DFT results

formation of N(CH<sub>3</sub>)<sub>2</sub>* and SiH<sub>2</sub>* from SiH<sub>2</sub>N(CH<sub>3</sub>)<sub>2</sub>* on (10-11)-oriented hexagonal MoSi<sub>2</sub> with a terminating Si layer by optB88-vdW//rev-vdW-DF2 (remark: not checked against measurements; the surface itself rearranges) -> reaction energy (each species adsorbed separately) 0.00 eV
the reaction CH2CH* → CH2C* + H* on Si-terminated Mo5Si3(110) by rev-vdW-DF2 (remark: not checked against measurements) -> reaction energy (each species adsorbed separately) -0.21 eV
elementary step CHNH* → CH* + NH* over (Ni,Si)-terminated NiSi(010) indexed with b < a < c by r2SCAN+rVV10//rev-vdW-DF2 (remark: not checked against measurements) -> reaction energy (each species adsorbed separately) -0.77 eV
Mo(NH<sub>2</sub>)(HF)* dissociation to Mo(NH<sub>2</sub>)* + HF* on β-Mo<sub>2</sub>N(001) (Mo/N termination) by optB88-vdW//rev-vdW-DF2 (remark: this method puts whole depositions too far uphill) -> reaction energy (each species adsorbed separately) 0.12 eV